Computed values

* ZrTiSnSe₆ [P3m1], uniaxial [0001] strain of +1.5%: HSE06+D3 volume 25.3 Å³ per atom
* SbO₂At [Cmcm]: HSE06+D3(BJ) volume 19.1 Å³ per atom